formula & space group & method & density [g/cm^3] & average nearest-neighbor distance [angstrom] & a-axis length [angstrom] & lattice parameter c [angstrom] & mean distance d_avg of the 11 nearest atoms from the Ta site [angstrom] \\
\hline
Ta3Ti3Ge2Si & P-62m & r2SCAN meta-GGA & 9.896 & 2.588 & 6.812 & 3.590 & 2.882 \\